1. CaBe2Ge2(100) surface in P4/nmm, 8.1 Å thick film: DFT (LDA) N(E) within ~0.2 eV of EF 0.260 states/eV per atom
2. W5Mo(010) surface in Cmmm, 4.5 Å thick film: DFT-PBEsol (remark: doubtful) N(E) within ~0.2 eV of EF 1.020 states/eV per atom
3. Mn2SbBi(11-20) surface in P-6m2, 4.2 Å thick film: WC N(E) within ~0.2 eV of EF 0.640 states/eV per atom, degree of spin polarisation around EF 7.13 %, highest spin magnetic moment among all atomic sites 3.719 Bohr magnetons
4. SnC in P3m1: DFT (LDA) N(E) within ~0.2 eV of EF 0.090 states/eV per atom
5. Fe2O3 in R-3c: DFT-PBEsol N(E) within ~0.2 eV of EF 0.778 states/eV per atom, degree of spin polarisation around EF -99.05 %, highest spin magnetic moment among all atomic sites 0.854 Bohr magnetons; vs measured: Fe2O3 (α, R-3c): ordered moment 4.9 μB (for Fe, 4.2 K)
6. ZrLiSiAs(100) surface in P4/nmm, 5.4 Å thick film: DFT (LDA) N(E) within ~0.2 eV of EF 0.543 states/eV per atom
7. SnGeSi in C2/m: DFT-PBEsol (remark: doubtful) N(E) within ~0.2 eV of EF 0.030 states/eV per atom
8. ZrTaC2(11-20) surface in R-3m, 9.6 Å thick film: DFT (LDA) N(E) within ~0.2 eV of EF 0.380 states/eV per atom
9. PdNiSi2 in P21/m: DFT-PBEsol N(E) within ~0.2 eV of EF 0.310 states/eV per atom
10. Sr2Pt2Cd in Immm: DFT-PBE N(E) within ~0.2 eV of EF 0.440 states/eV per atom
11. ZrNi, (001) film, about 8 Å thick, with Si for the outermost Ni: DFT-PBE N(E) within ~0.2 eV of EF 1.068 states/eV per atom
12. Al in Fm-3m, (001) surface, 14.1 Å film: DFT-PBEsol N(E) within ~0.2 eV of EF 0.449 states/eV per atom